Formula  Space group  Functional  Remark  Result
tetragonal BDyPtRh₂  P4/mmm, tetragonal  PET-OMat-S (machine-learned potential)  without LO-TO splitting  highest zone-center phonon frequency 572 cm⁻¹
Ga3AlP2Sb2  Cmm2  BLYP  -  formation energy -0.34 eV per atom